[RPBE//r2SCAN+rVV10] surface site with coordination number 5 on α-AlF3(01-12), reaction Al* + F* + HNMe2(g) → Al(NMe2)* + HF(g) at a top Al atom (originally bonded to 5 F), surface area of 1.92 nm² per cell (remark: not checked against measurements; a state may be metastable): ΔE of ligand uptake = 1.85 eV
[r2SCAN+rVV10] a-HfO2 surface, F surface density 6.7 nm⁻², reaction Hf(C2H5)* + F* + Zn(C2H5)2(g) → Hf(C2H5)2* + ZnF(C2H5)(g) at a top Hf atom (originally bonded to 5 F and 1 O), surface area of 1.19 nm² per cell (remark: not checked against measurements; a state may be metastable; one patch of a glass that a learned potential made; the surface is metastable, as it has a lower form): ΔE of ligand uptake = 1.39 eV
[HSE06-D3(BJ)//r2SCAN+rVV10] amorphous Al2O3 with 7.2 F per nm², reaction Al* + F* + SiI4(g) → AlI* + SiFI3(g) at a top Al atom (originally bonded to 2 O and 2 F), 1.11 nm² cell (remark: not checked against measurements; one patch of a glass that a learned potential made; the surface is metastable, as it has a lower form): ΔE of ligand uptake = -0.23 eV
[HSE06-D3(BJ)//r2SCAN+rVV10] HfF4 surface with (100) orientation, reaction Hf(CF3COO)2* + F* + CF3COOH(g) → Hf(CF3COO)3* + HF(g) at a top Hf atom (originally bonded to 6 F), surface area of 1.52 nm² per cell (remark: not checked against measurements): ΔE of ligand uptake = -0.49 eV